a-Al2O3 slab with 7.2 surface OH per nm², reaction O-H* + MoCl5 → O-MoCl4* + HCl at a full inhibitor layer of ethanol (bound by EtOH + OH* → C2H5O* + H2O; 5.4 per nm²), 1.11 nm² periodic slab model
functional: optB88-vdW//r²SCAN+rVV10
remark: not checked against measurements; from a constrained structure, not a true saddle; one patch of a glass that a learned potential made; the slab has a lower form
transition-state energy referenced to the reactants at infinite separation: 0.88 eV
Ea from the adsorbed state: 2.02 eV
change in transition-state energy on inhibition, inhibited minus uninhibited, most favourable site on each surface: 2.11 eV

formation of the CO⁺/W(CO)(NO)⁻ ion pair in electron collisions with free W(CO)2(NO) molecules
functional: r²SCAN-D4//ωB97X-D3(BJ)
remark: not checked against measurements
thermochemical threshold Eth(0 K): 14.36 eV

isolated neutral He–Ga atom pair, lowest state found, impact parameter b = 0, vs. Ecm
functional: scalar-relativistic PBE0
remark: not checked against measurements
distance of closest approach at 1000 eV: 0.2272 Å
distance of closest approach at 3000 eV: 0.128 Å

amorphous Si3N4 with 4.3 NH2 and 4.3 NH per nm², reaction N-H* + Hf(NMe2)4 → N-Hf(NMe2)3* + HNMe2 (Hf(NMe2)4 = tetrakis(dimethylamido)hafnium) at a full inhibitor layer of 2,2,6,6-tetramethyl-3,5-heptanedione (enol) (bound by Hthd + NH2* → C11H19O2* + NH3; 1.7 per nm²), 1.16 nm² cell, gas at 10 Pa
functional: transition-state theory on optB88-vdW//r²SCAN+rVV10
remark: not checked against measurements; from a constrained structure, not a true saddle; its edge-sharing tetrahedra may be unusually reactive; one patch of a glass that a learned potential made; the slab has a lower form; with estimated vibrations
Arrhenius activation energy referenced to the adsorbed state at 250 °C: 6.32 eV
log10 of the surface reaction rate constant relative to the adsorbed state, k in s⁻¹, T = 250 °C: -52.3
log10 of the reactive uptake coefficient at 250 °C: -63.6